Simulation summary

Experimentally, Ti (phase not stated) has a mean surface energy of 1.7 J/m² (high temperature, printed temperature unit doubtful). MACE-MPA-0 (machine-learned potential) gives the (0001) Ti surface in P6/mmm, hexagonal (15.8 Å thin film) an E_surf of 2.39 J m⁻². DFT-r2SCAN predicts that the (010) Zr2Ti2CrN5 surface in Immm, orthorhombic (4.4 Å thin film) (remark: doubtful: it includes the strain energy of another functional's geometry) has an E_surf of 1.37 J m⁻².